Crystal	Symmetry	System	Functional	Surface formation energy [J m⁻²]
Fe7Al	Im-3m	(110) surface	r2SCAN	2.38
Co2TiGe	Fm-3m	(110) surface	r2SCAN	2.20
Mn2Pt2AlSi	P2_1/m	(100) surface	r2SCAN	1.27
CuMgZnInSe4	I-4	(101) surface	r²SCAN+rVV10	0.64